First-principles data

Formula & Space group & System & Functional & Remark & Interatomic distance from Mn to each of its 3 nearest Si among the neighbours of Mn and of its original site [Å] & Longitudinal force constant between Mn and each of the 3 nearest Si atoms neighboring it or its starting site [eV/Å²] & Interatomic distance from Mn to each of its 3 nearest C among the neighbours of Mn and of its original site [Å] & Longitudinal force constant between Mn and each of the 3 nearest C atoms neighboring it or its starting site [eV/Å²] & Mn–Si distance (4th nearest Si among the neighbors of Mn and of its original site) [Å] & k$_{stretch}$(Mn–Si) for the 4th closest Si to Mn among those adjacent to it or to its initial site [eV/Å²] \\
\hline
3C-carborundum & F$\bar{4}$3m & manganese substitutional on carbon, +1 charge state with 2 unpaired electrons, Mn displaced to an interstitial-like position next to a vacancy & HSE06 & from a small supercell, whose images affect the defect strongly & 2.14 & 14.2 & 2.27 & 2.8 & 2.76 & -1.0 \\